DFT results

(Al₂O₃)₀.₆₃₆(Ta₂O₅)₀.₂₃₄(SiO₂)₀.₁₃₁ glass was studied in a learned potential, where its ρ_mass equals 4.389 g/cm3, its total atom concentration equals 78.198 atoms/nm³ and its average cation coordination number equals 4.699. (SiO₂)₀.₆₅₅(Al₂O₃)₀.₁₃(MgO)₀.₂₁₅ glass was studied in a learned potential, where its ρ_mass equals 2.461 g/cm3, its total atom concentration equals 73.638 atoms/nm³ and its average cation coordination number equals 4.184. Within r2SCAN+rVV10, amorphous La40Zr32Hf28 oxynitride with 22% N (remark: a learned potential made the glass) is found to have a mass density ρm of 6.747 g/cm3, a Young's modulus (Y) of 100.532 GPa, an average cation coordination number of 6.075, a mean bond length ⟨d⟩ of 2.280 angstrom and an E_form of -3.229 eV per atom. Hf₀.₆₂La₀.₂₅Zr₀.₁₃O₁.₁₂N₀.₅₀₃ glass was studied in r2SCAN+rVV10 (remark: a learned potential made the glass), where its dens. equals 8.18 g/cm3. (ZrO₂)₀.₄₂₄(TiO₂)₀.₄(Al₂O₃)₀.₁₇₆ glass was studied in r2SCAN+rVV10 (remark: a learned potential made the glass), where its mass density ρm equals 4.328 g/cm3, its Young's modulus (Y) equals 135.244 GPa, its average cation coordination number equals 5.629, its mean bond length ⟨d⟩ equals 1.985 angstrom and its E_form equals -3.416 eV per atom. Within r2SCAN+rVV10, (SnO₂)₀.₇₇(ZrO₂)₀.₂₃ glass (remark: a learned potential made the glass) is found to have a dens. of 6.24 g/cm3. Within r2SCAN+rVV10, SiO₀.₈₁₉N₀.₇₈₇ glass (remark: a learned potential made the glass) is found to have a dens. of 2.68 g/cm3. Within a learned potential, Si₀.₆₃Al₀.₃₇O₁.₅₅₆N₀.₁₇₃ glass is found to have a ρ_mass of 2.528 g/cm3, a total atom concentration of 75.545 atoms/nm³ and an average cation coordination number of 4.093. (ZrO₂)₀.₈₂₆(La₂O₃)₀.₀₈₇(HfO₂)₀.₀₈₇ glass was studied in r2SCAN+rVV10 (remark: a learned potential made the glass), where its dens. equals 5.93 g/cm3. (HfO₂)₀.₉₁₉(La₂O₃)₀.₀₈₁ glass was studied in r2SCAN+rVV10 (remark: a learned potential made the glass), where its mass density ρm equals 8.938 g/cm3, its Young's modulus (Y) equals 141.622 GPa, its average cation coordination number equals 6.495, its mean bond length ⟨d⟩ equals 2.173 angstrom and its E_form equals -3.750 eV per atom. Within r2SCAN+rVV10, amorphous Si79La11Al10 oxynitride with 55% N (remark: a learned potential made the glass) is found to have a mass density ρm of 3.394 g/cm3, a Young's modulus (Y) of 155.440 GPa, an average cation coordination number of 4.338, a mean bond length ⟨d⟩ of 1.865 angstrom and an E_form of -1.978 eV per atom. Within r2SCAN+rVV10, (Ta₂O₅)₀.₆₃₉(HfO₂)₀.₂₇₉(SiO₂)₀.₀₈₂ glass (remark: a learned potential made the glass) is found to have a dens. of 7.82 g/cm3. Ge₃₆P₁₁Se₅₃ glass (at.%) was studied in r2SCAN+rVV10 (remark: a learned potential made the glass), where its mass density ρm equals 4.275 g/cm3, its Young's modulus (Y) equals 21.930 GPa, its mean coordination equals 2.814, its mean bond length ⟨d⟩ equals 2.390 angstrom and its E_form equals -0.124 eV per atom. Within r2SCAN+rVV10, amorphous Si94Zr6 oxynitride with 22% N (remark: a learned potential made the glass) is found to have a mass density ρm of 2.563 g/cm3, a Young's modulus (Y) of 90.770 GPa, an average cation coordination number of 4.038, a mean bond length ⟨d⟩ of 1.684 angstrom and an E_form of -2.498 eV per atom. amorphous Si78B22 oxynitride with 70% N was studied in r2SCAN+rVV10 (remark: a learned potential made the glass), where its dens. equals 2.76 g/cm3. Within a learned potential, (SiO₂)₀.₈₀₂(Ta₂O₅)₀.₁₀₂(Y₂O₃)₀.₀₆(Al₂O₃)₀.₀₃₆ glass is found to have a ρ_mass of 3.397 g/cm3, a total atom concentration of 66.643 atoms/nm³ and an average cation coordination number of 4.439. (SnO₂)₀.₆₇₅(Ga₂O₃)₀.₃₂₅ glass was studied in r2SCAN+rVV10 (remark: a learned potential made the glass), where its dens. equals 6.07 g/cm3. (La₂O₃)₀.₃₅₄(SiO₂)₀.₄₆₂(Al₂O₃)₀.₁₈₅ glass was studied in a learned potential, where its ρ_mass equals 4.520 g/cm3, its total atom concentration equals 68.542 atoms/nm³ and its average cation coordination number equals 5.497. Within r2SCAN+rVV10, (HfO₂)₀.₈(Y₂O₃)₀.₀₈₁(SiO₂)₀.₁₁₉ glass (remark: a learned potential made the glass) is found to have a dens. of 8.08 g/cm3. Within r2SCAN meta-GGA, glassy Co₆₉Nb₁₇Si₁₄ (at.%) (remark: a learned potential made the glass) is found to have a dens. of 8.33 g/cm3. Within r2SCAN+rVV10, Ge₃₁Te₅₆Se₁₃ glass (at.%) (remark: a learned potential made the glass) is found to have a dens. of 5.25 g/cm3. amorphous Ge38S38Te24 was studied in r2SCAN+rVV10 (remark: a learned potential made the glass), where its mass density ρm equals 4.083 g/cm3, its Young's modulus (Y) equals 24.143 GPa, its mean coordination equals 2.740, its mean bond length ⟨d⟩ equals 2.414 angstrom and its E_form equals -0.135 eV per atom. amorphous Ni50B40Ta10 was studied in r2SCAN meta-GGA (remark: a learned potential made the glass), where its dens. equals 9.17 g/cm3. Within r2SCAN+rVV10, Si₃₉Sb₁₉Te₁₁Se₃₁ glass (at.%) (remark: a learned potential made the glass) is found to have a dens. of 4.14 g/cm3. Si₀.₉Ba₀.₁O₀.₆₇₁N₀.₈₂ glass was studied in r2SCAN+rVV10 (remark: a learned potential made the glass), where its dens. equals 3.15 g/cm3. (Ta₂O₅)₀.₈(Al₂O₃)₀.₁₂(Nb₂O₅)₀.₀₈ glass was studied in r2SCAN+rVV10 (remark: a learned potential made the glass), where its dens. equals 6.87 g/cm3. Within r2SCAN+rVV10, (HfO₂)₀.₈₁₇(Al₂O₃)₀.₁₅₄(Y₂O₃)₀.₀₃ glass (remark: a learned potential made the glass) is found to have a mass density ρm of 7.963 g/cm3, a Young's modulus (Y) of 154.893 GPa, an average cation coordination number of 5.952, a mean bond length ⟨d⟩ of 2.055 angstrom and an E_form of -3.624 eV per atom. In₂O₃–Ga₂O₃–SnO₂ glass (54 mol% In₂O₃, 23 mol% Ga₂O₃, 23 mol% SnO₂) was studied in r2SCAN+rVV10 (remark: a learned potential made the glass), where its dens. equals 6.50 g/cm3. Within r2SCAN+rVV10, amorphous Si57Ca43 oxynitride with 31% N (remark: a learned potential made the glass) is found to have a mass density ρm of 2.888 g/cm3, a Young's modulus (Y) of 97.170 GPa, an average cation coordination number of 4.879, a mean bond length ⟨d⟩ of 2.071 angstrom and an E_form of -2.567 eV per atom. Within r2SCAN+rVV10, Si₀.₈₆Mg₀.₁₄O₁.₂₄N₀.₄₁₃ glass (remark: a learned potential made the glass) is found to have a dens. of 2.66 g/cm3. glassy Mo₅₆Fe₂₇Zr₁₁W₆ (at.%) was studied in r2SCAN meta-GGA (remark: a learned potential made the glass), where its mass density ρm equals 9.556 g/cm3, its mean coordination equals 12.767, its mean bond length ⟨d⟩ equals 2.843 angstrom and its E_form equals 0.281 eV per atom. (La₂O₃)₀.₃₆₁(HfO₂)₀.₆₃₉ glass was studied in r2SCAN+rVV10 (remark: a learned potential made the glass), where its dens. equals 7.44 g/cm3.